First-principles data

shorted W(110)/w-Al₀.₆₇Sc₀.₃₃N(0001)/Al(111) stack, listed bottom/film/top, 8 cation planes thick, ordered alloy with zigzag chains of the rarer cation, bcc W and fcc Al strained to fit the film, abrupt single-domain model, polarized away from the top interface
functional: r²SCAN+rVV10
remark: not checked against measurements; an electrode reconstructed
out-of-plane electric field in the film (negative if it opposes the polarization): 2.8 MV/cm